Crystal & Space group & Case & Method & Result \\
\hline
GaIn2PdPt2Zr3 & Amm2 & (102) surface, PdGa-terminated, with Zr beneath and, on the other side, terminated by 2 Pt, with 2 Zr beneath & DFT (r2SCAN) & mean surface energy γ 1.45 J m⁻²; mean surface stress (f_xx + f_yy)/2 (tension positive) 1.9 N/m \\
Zn2SnSiAs4 & I-4 & (001) surface, ending in half a plane of As over ZnSi and, on the other side, ending in half a plane of As over ZnSn & DFT (r2SCAN) & mean surface energy γ 0.88 J m⁻²; onset of empty surface states below the bulk CB edge 0.22 eV; mean surface stress (f_xx + f_yy)/2 (tension positive) 1.0 N/m \\
GeSi64 & P-43m & (110) surface, GeSi16-terminated, with 16 Si beneath and, on the other side, terminated by 16 Si, with 16 Si and 16 Si beneath & DFT (r2SCAN) & mean surface energy γ 1.44 J m⁻²; mean surface stress (f_xx + f_yy)/2 (tension positive) 0.4 N/m \\
AsP3Sn2Zn2 & C2 & (20-1) surface, terminated by half a plane of Zn, with P beneath & DFT (r2SCAN) & mean surface energy γ 0.93 J m⁻²; mean surface stress (f_xx + f_yy)/2 (tension positive) 0.9 N/m \\
Ba2Ir3PdSb4 & P-4m2 & (001) surface, ending in Sb over IrPd and, on the other side, ending in Ba over Ir & DFT (r2SCAN) & mean surface energy γ 0.97 J m⁻²; mean surface stress (f_xx + f_yy)/2 (tension positive) 0.5 N/m \\
cubic BaO3Os & - & (100) surface, OsO2-terminated, with BaO beneath and, on the other side, BaO-terminated, with OsO2 beneath & DFT (r2SCAN) & mean surface energy γ 1.28 J m⁻²; mean surface stress (f_xx + f_yy)/2 (tension positive) 8.8 N/m \\
Bi5La6Te & C2/m & (010) surface, La2Bi2-terminated, with La2Bi2 beneath and, on the other side, La2BiTe-terminated, with La2Bi2 beneath & r2SCAN+rVV10 & mean surface energy γ 1.06 J m⁻²; mean surface stress (f_xx + f_yy)/2 (tension positive) 0.8 N/m \\
Cu2GeTe3 & Imm2 & (011) surface, terminated by half a plane of Cu, with Te beneath & r2SCAN+rVV10 & mean surface energy γ 0.56 J m⁻²; mean surface stress (f_xx + f_yy)/2 (tension positive) 0.0 N/m \\